Simulation summary

bixbyite diindium trioxide, Mg replacing In, charge +1, spin 1, on the In site with 6 O at a mean 2.19 Å, about C1 symmetry, nucleus: In with 6 O at 2.13 to 2.20 Å, 2.2 Å from the atom with the most spin
functional: DFT-HSE06
remark: a lower, rearranged state exists; the isotropic part lacks core polarization
A(¹¹⁵In) principal value (smallest in magnitude): -57.6 MHz
indium-115 hyperfine tensor eigenvalue with the second-largest absolute value: -58.9 MHz
largest-magnitude principal value of the ¹¹⁵In hyperfine tensor: -62.7 MHz